1. pristine (-111) facet of m-HfO2, B atom (bonded to 4 H and B; one of 2 alike) of intact adsorbed B2H6, coverage 0.76 × 10¹⁴ cm⁻²: r²SCAN+rVV10 (remark: at best metastable, as a reacted form is lower) min. B-H bond distance 1.19 Å, largest bond length d(B–H) 1.33 Å, r(B-B) 1.72 Å, vertical distance above the highest heavy atom of the adsorbate-free surface 1.9 Å
2. clean Ru(0001) surface, B atom (bonded to 3 H, and to 3 Ru of the surface) of intact adsorbed BH3, coverage 0.99 × 10¹⁴ cm⁻²: r²SCAN+rVV10 min. B-H bond distance 1.31 Å, largest bond length d(B–H) 1.32 Å, B–Ru bond length to the surface 2.13 Å, vertical distance above the highest heavy atom of the adsorbate-free surface 1.4 Å